amorphous form of InGaZnO4, O atom (bonded to 2 In and 2 Zn; 3.31 Å from the defect) at an O vacancy holding two H (charge +2; as one H on metal and a hydroxyl; the missing O was bonded to 1 In, 1 Ga and 1 Zn; nearest metals Ga at 1.8 Å, In at 2.4 Å, Zn at 2.5 Å, Zn at 3.0 Å and Ga at 3.6 Å); DFT (r2SCAN) (remark: not checked against measurements; a learned potential made the glass; without the cell's charged background, about 0.2 eV higher per unit of positive charge; with the core hole its sign may differ); O 1s binding energy shift without final-state effects, relative to the O average in the defect-free film: 0.49 eV; defect-induced initial-state shift in the O 1s binding energy of the same atom: 0.05 eV